DFT results

Na7U5Si4O24 (space group P-1, no. 2) by r2SCAN+U → distance to the next valence band of its spin 0.00 eV, distance to the valence top of the other spin 0.89 eV
Cs3MgMn2Cl9 (space group R3m, no. 160) by r2SCAN+U+rVV10 → distance to the next valence band of its spin 0.01 eV
Tl2CuCdF6 (space group I4/mmm, no. 139) by r²SCAN → distance to the next valence band of its spin 0.58 eV
Ba2ScWO6 (space group C2/m, no. 12) by r2SCAN+U → distance to the next valence band of its spin 0.02 eV
KCrP2Se5S2 (space group C2, no. 5) by r2SCAN+rVV10 → distance to the next valence band of its spin 0.01 eV
orthorhombic erbium chromite by r2SCAN+U → distance to the next valence band of its spin 0.00 eV
Gd4Zr3O12 (space group P-1, no. 2) by r²SCAN → distance to the next valence band of its spin 0.03 eV
Ba2MnO4 (space group I4/mmm, no. 139) by r2SCAN+U → distance to the next valence band of its spin 0.01 eV
Na2MnSe2S (space group C2/m, no. 12) by r²SCAN → distance to the next valence band of its spin 0.00 eV
FeRhI6 (space group P-31m, no. 162) by r2SCAN+U+rVV10 → distance to the next valence band of its spin 0.00 eV
CsRbRhF6 (space group P3m1, no. 156) by r²SCAN → distance to the next valence band of its spin 0.00 eV
CsHgCrBr6 (space group P312, no. 149) by r2SCAN+U+rVV10 → distance to the next valence band of its spin 0.00 eV
NaAc2OsO6 (space group P21/c) by r²SCAN → distance to the next valence band of its spin 0.02 eV
CsCeSiSe4 (space group P212121, no. 19) by r2SCAN+rVV10 → distance to the next valence band of its spin 0.00 eV, distance to the valence top of the other spin 1.08 eV
TlBeCrS3 (space group Cmcm) by r²SCAN → distance to the next valence band of its spin 0.31 eV
Tl3Ce2PrS6 (space group C2/m, no. 12) by r2SCAN+rVV10 → distance to the next valence band of its spin 0.00 eV, distance to the valence top of the other spin 1.03 eV